rev-vdW-DF2 gives an ordered monolayer of C6H6O (R-OH → RO* + H*, R = phenyl, H* on a surface anion) on bare tetragonal SrTiO3(001), SrO-ended (4.95 molecules per nm², 3 per cell) (remark: this kind of calculation missed its lab check; such tilts were far too large) an average angle between the molecular tails and the surface normal of 16 degrees.